Co (cobalt) in Fm$\bar{3}$m, no. 225, step edge parallel to [010] between (100) terraces, obtained from the unreconstructed stepped (401) surface with single-layer steps and 6.9 Å terraces by LDA on rescaled PBEsol geometries (remark: the same calculation in r2SCAN+rVV10 missed its lab check) => step formation energy E$_{step}$ per unit cell along the step 423 meV, step line energy 123.5 meV/Å
NiSi$_{2}$ (nickel disilicide), [11$\bar{2}$]-oriented open step edge on the (111) face, fluorite structure, unreconstructed, full Si-Ni-Si trilayer termination, single-layer step on vicinal (375), terrace width 9.5 Å, most stable edge in PBEsol at midpoint chemical potentials, lowest-coordinated edge atom 5-fold Si, 1 excess Si per period relative to bulk and terraces by GGA-PBEsol (remark: the same calculation in r2SCAN+rVV10 missed its lab check) => step formation energy per period at chemical potentials midway between the elemental limits 1184 meV, E$_{step}$ per unit length (μ midway between the pure-element limits) 179.4 meV/Å, nickel-rich step-edge formation energy per repeat (μ_Ni at its pure-element value) 1523 meV, silicon-rich step-edge formation energy per repeat (μ_Si at its pure-element value) 846 meV
TiN in Fm-3m, open step along [11-2] on the Ti-ended (111) surface, unreconstructed, one layer high, from the vicinal (153) surface with terraces 4.5 Å wide, second lowest-energy edge termination in PBEsol at midway chemical potentials, whose least coordinated atom is Ti with 2 neighbours, stoichiometric by LDA on rescaled PBEsol geometries (remark: the same calculation in r2SCAN+rVV10 missed its lab check; the unreconstructed terrace may be unstable against steps) => step formation energy E$_{step}$ per unit cell along the step 731 meV, step line energy 142.7 meV/Å
Pt (platinum) in Fm$\bar{3}$m, no. 225, [11$\bar{2}$]-oriented open step edge on the (111) face, obtained from the unreconstructed stepped (354) surface with single-layer steps and 11.1 Å terraces by GGA-PBEsol (remark: the same calculation in r2SCAN+rVV10 missed its lab check) => step formation energy E$_{step}$ per unit cell along the step 730 meV, step line energy 152.1 meV/Å